At the HSE06 level, K on Ga's site in GaAlSb2 in P-4m2 (an ordered alloy) shows a minimum K–Sb interatomic distance in charge state 0 of 3.07 Å, a K displacement from the ideal lattice site, charge state 0 of 1.10 Å, a minimum K–Sb interatomic distance in charge state -1 of 3.11 Å, a K displacement from the ideal lattice site, charge state -1 of 1.21 Å, a minimum K–Sb interatomic distance in charge state -2 of 3.10 Å and a K displacement from the ideal lattice site, charge state -2 of 1.21 Å.